Within ωB97X-D3(BJ), gaseous VO2Cl⁺ (doublet, cation of: chlorodioxovanadium) is found to have a shortest distance from the central vanadium atom to a ligand oxygen atom of 1.532 Å, a maximum centre-to-ligand V–O distance of 1.684 Å, a d(V–Cl) of 2.071 Å, a smallest angle subtended at vanadium by its chlorine and oxygen neighbours of 111 degrees, a max. bond angle Cl-V-O of 112 degrees and an angle subtended at V by two O atoms of 100 degrees.
Within ωB97X-D3(BJ), gaseous VO(OiPr)3⁺ (doublet, cation of: triisopropoxooxovanadium) is found to have a shortest distance from the central vanadium atom to a ligand oxygen atom of 1.552 Å, a maximum centre-to-ligand V–O distance of 1.967 Å, a smallest O–V–O valence angle of 105 degrees and a widest O–V–O angle of 112 degrees.
gaseous VO(OH)2 (name: dihydroxooxovanadium) was studied in ωB97X-D3(BJ), where its shortest distance from the central vanadium atom to a ligand oxygen atom equals 1.565 Å, its maximum centre-to-ligand V–O distance equals 1.785 Å, its smallest O–V–O valence angle equals 119 degrees and its widest O–V–O angle equals 121 degrees.
Within ωB97X-D3(BJ), gaseous VO(OH)3⁺ (doublet, cation of: trihydroxooxovanadium) is found to have a shortest distance from the central vanadium atom to a ligand oxygen atom of 1.536 Å, a maximum centre-to-ligand V–O distance of 2.019 Å, a smallest O–V–O valence angle of 97 degrees and a widest O–V–O angle of 114 degrees.
gaseous V(OiPr)4 was studied in PBE0-D3(BJ), where its shortest V-O bond length (center to ligand) equals 1.765 Å, its maximum centre–ligand V–O bond distance equals 1.785 Å, its intrinsic atomic orbital charge on the central V equals 1.50 e and its Q_Bader of the central V equals 2.16 e.
Within PBE0-D3(BJ), gaseous VO(OMe)3 is found to have a shortest V-O bond length (center to ligand) of 1.563 Å, a maximum centre–ligand V–O bond distance of 1.755 Å, an intrinsic atomic orbital charge on the central V of 1.50 e and a Q_Bader of the central V of 2.28 e.